First-principles data

the reaction Ru(CH2CHCHCH2)(CO)3(g) + 4 (CH3)2NNH2(g) → Ru(s) + 4 CH3NCH2(g) + 4 HCN(g) + 3 CO(g) + 7 H2(g); ωB97M(2) with measured sublimation enthalpies (remark: the same calculation in ωB97M-V missed its lab check); Δ$_{r}$H(298 K) 6.84 eV